Calculated properties

an adatom of Pt on free-standing monolayer 1T-HfS2 | HSE06 (remark: such sites, shapes and spins missed their lab check) | height of the Pt atom above the outermost atomic plane (q = -2) 0.44 Å | Q$_B$(Pt) at q = -2 -0.36 e